r2SCAN+rVV10 run on PdSnSe₃ [C2/m, monoclinic] finished: compression modulus = 27 GPa
DFT-r2SCAN run on Ba₈Sr₇ZrO₄(O₂)₁₄ [P1, triclinic] finished: compression modulus = 73 GPa
r2SCAN+rVV10 run on Bi5Ga2O12 [C2/m] finished: compression modulus = 138 GPa
DFT-r2SCAN run on copper germanium telluride (Cu₂GeTe₃) [Imm2, orthorhombic] finished: compression modulus = 55 GPa